* WOF4-adsorbed hydroxylated α-Al2O3 (0001) surface, 15.3 bridging OH groups/nm², not dissociated, surface concentration 0.73E14 cm-2: RPBE-D3//r²SCAN+rVV10 (remark: not checked against measurements) ΔE_ads (negative means binding) -1.21 eV